Simulation summary

InAlPSb [P3m1] | PET-OMat-S (machine-learned potential) | formation energy -0.22 eV per atom
tetragonal Pb3S2Se [I4/mmm] | DFT (PBEsol) | formation energy -0.54 eV per atom
orthorhombic Al2PSb [Pmn21] | DFT (PBE) | formation energy -0.35 eV per atom
Sn2GeTe6, nanosheet | MACE-MPA-0 (machine-learned potential) | formation energy -0.05 eV per atom
monoclinic La4N3H3 [P2/m] | revPBE (remark: doubtful: it includes the strain energy of another functional's geometry) | formation energy -0.90 eV per atom
monoclinic InGa4PAs4 [Cm] | DFT (PBE) | formation energy -0.32 eV per atom
tetragonal Zr2Si (dizirconium silicide) [I4/mcm] | DFT (PBE) (remark: doubtful: it includes the strain energy of another functional's geometry) | formation energy -0.78 eV per atom [experiment: formation enthalpy -210 kJ/mol (298 K)]
AuHO2 [Pmn21] | DFT (PBE) (remark: doubtful) | formation energy -0.26 eV per atom